Formula	Space group	System	Theory	Electron affinity χ [eV]
tetragonal BaWO<sub>4</sub>	-	(0 0 1) slab, 12.5 Å film	PBEsol	2.35
Cd2OS	I-42d	(110) surface, 7.7 Å film	PBEsol	4.84
SrVO<sub>3</sub>	P2<sub>1</sub>/m	(0 1 0) slab, 7.9 Å film	PBEsol	2.51
BaCuPS<sub>4</sub>	I-4	(1 0 0) slab, 16.9 Å film	HISS	2.29